Computed values

At the GGA-PBEsol level, monoclinic MgCdZnCuO4 (space group Pm) shows a mean bond length at the Zn site for 4-fold coordination of 1.990 Å and a mean bond length at the Cu site for 4-fold coordination of 1.984 Å. At the r²SCAN level, monoclinic Mg2Cd2ZnHgO6 (space group Cm) shows a mean bond length at the Zn site for 4-fold coordination of 1.998 Å and a mean bond length at the Hg site for 4-fold coordination of 2.267 Å.